- B-tantalum pentoxide, Mn_Ta, 1 in every 8 substituted: HSE06 (remark: doubtful) computed maximum gap around the Fermi energy 1.857 eV; vs experimental value: undoped Ta2O5 (phase not stated): band gap = 3.9 eV
- C2SV4Zn (space group P-6m2): r2SCAN+D3(BJ)-ATM electronic DOS in a window of about ±0.2 eV centered on the Fermi energy 0.660 states/eV per atom
- B-vanadium pentoxide, Cl_O (site 1 of 3), x_Cl = 5%: r2SCAN total spin moment per cell 1 Bohr magnetons, maximum site-projected spin moment 0.654 Bohr magnetons
- In5Sn6 (space group C2/m): PET-OMAD-S (machine-learned potential) (remark: doubtful: it relaxed to a cell whose proportions differ from the given one's by over 8%) formation energy 0.03 eV per atom
- Cd3Zn3S4Se2 (space group Cm): HSE06 formation energy -0.84 eV per atom
- Ba2BiNbO6 (space group C2/m), Zn_Bi, 1 in every 4 substituted: r2SCAN a 10.35 Å, length of lattice vector b 5.994 Å, c-axis lattice parameter 6.028 Å, average of the 6 shortest interatomic distances from the doping site 2.213 Å, volumetric strain based on volume per atom -3.651 %
- AgMgSr6 (space group I4/mmm), (100) surface plane, thickness t = 14.3 Å: HSE06 vacuum work function 2.66 eV
- CaCuGa2Pt (space group I-4m2), (100) surface plane, thickness t = 4.1 Å: HSE06 vacuum work function 3.68 eV
- V2RhGa (space group I4/mmm): rev-vdW-DF2 (remark: doubtful: it includes the strain energy of another functional's geometry) formation energy -0.39 eV per atom
- As2La6S (space group C2/m): PBEsol transverse wave speed cT in a polycrystalline solid 1.866 km s⁻¹, elastic-constant Debye temperature TD 202.4 K
- Hf3Mg5 (space group P4/mmm): r2SCAN electronic DOS in a window of about ±0.4 eV centered on the Fermi energy 0.623 states/eV per atom
- Y2PtSi3 (space group P6/mmm), Ni substituting for Pt, 1 in 4: HSE06 (remark: doubtful: it includes the strain energy of another functional's geometry) substitution energy 1.26 eV
- Nb6RhW (space group Pm-3), neutral V_W, 32-atom supercell, referenced to the pure elements: HSE06 (remark: doubtful: it includes the strain energy of another functional's geometry) defect formation enthalpy ΔHf 2.92 eV
- AgAl6Ca (space group P4/mmm): PBEsol electronic DOS in a window of about ±0.4 eV centered on the Fermi energy 0.267 states/eV per atom
- ordered Mg0.375Cd0.375Zn0.25Se (space group P-4), In_Cd (site 2 of 2), 1 in every 6 substituted: r2SCAN+rVV10 substitution energy 1.12 eV
- Sr3Bi2 (tristrontium dibismuthide) (space group P-3m1): LDA formation energy -0.96 eV per atom